Computed values

Q: What does PBEsol on HSE06 geometries give for Sc on Al's site next to Ti on Al's site in wurtzite AlN (P63mc) (charge -1, spin 1, about Cs symmetry, nucleus: Al with 4 N at 1.86 to 1.90 Å, 2.92 Å from the atom with the most spin, mean of 2 alike)?
A: The quadrupole coupling eQVzz/h of ²⁷Al is -2.29 MHz and the net spin on the atom (in its Voronoi cell) is 0.031 electrons.

Q: What does hybrid DFT (HSE06) give for the N_O-V_Al associate in theta-Al2O3 (C2/m, no. 12) (charge -3, spin 1/2, on the Al site with 4 O at a mean 1.77 Å and the O site with 3 Al at a mean 1.83 Å, about Cs symmetry, nucleus: Al with 6 O at 1.80 to 2.08 Å, part of the defect, 6.52 Å from the atom with the most spin)?
A: The quadrupole coupling eQVzz/h of ²⁷Al is -12.3 MHz, the field-gradient asymmetry η is 0.51 and the net spin on the atom (in its Voronoi cell) is 0.000 electrons.